Simulation summary

We ran r²SCAN on LuCu<sub>4</sub>Se<sub>2</sub>I<sub>3</sub> (P3m1) and found that its electron effective mass is 0.27 m_e.

We ran r2SCAN+D4 on Al(SH)S (Pm) and found that its volume is 19.6 Å³/atom.

When Ag<sub>2</sub>TaVO<sub>6</sub> (Pmc2<sub>1</sub>) is calculated with r²SCAN, the theoretical least direct gap is 2.08 eV.

We ran r2SCAN+rVV10 on rhombohedral perovskite CsGeCl<sub>3</sub> and found that its volume is 30.8 Å³/atom.